CoTa2Zn in P4/mmm, #123 / GGA-PBEsol (remark: without LO-TO splitting) / highest zone-center phonon frequency 214 cm⁻¹
CaTlO6I in P312 / r²SCAN / mean electron effective mass 0.42 electron masses
Ba2Pd2Pt2Sb3 in I-4m2, #119 / r²SCAN / density of states within about 0.2 eV of the Fermi level 0.414 states/eV per atom / shear modulus (Hill average) 30.44 GPa / Young's modulus (Hill average) 81.19 GPa / elastic constant C11 119.5 GPa / elastic constant C12 50.77 GPa / elastic constant C13 65.59 GPa
SrPbGeSe4 in Ama2, +1.2% shear strain between [100] and [010] / GGA-PBEsol / onset of strong absorption (10 per μm) 1.925 eV / reflectance at 589 nm 38.06 % / refractive index at 589 nm 4.083 / extinction coefficient at 589 nm 0.729 / refractive index at 193 nm 1.577 / extinction coefficient at 193 nm 2.086
Ru6Cu2IrCo6 in Cm, -1.6% uniaxial strain along [001] / GGA-PBEsol (remark: not the ground state) / volume 12 Å³ per atom
C6H18Si2Po in C2/c, #15 / r²SCAN+rVV10 / formation energy -0.2 eV per atom
C7H9N in Fdd2, #43, at 0.5 GPa / DD-r²SCANH / calculated band gap 7.1 eV
O2Si in I4/m, #87 / HSE / calculated band gap 8.5 eV [observed: O2Si (phase not stated): band gap = 9.0 eV (300 K)]